formula & symmetry & functional & calculated band gap [eV] \\
\hline
tetragonal GeSi2C2Sn & I-4m2 & DFT-HSE06 & 0.00 \\
trigonal HgB2C8P8 & P-3m1 & r2SCANh & 1.10 \\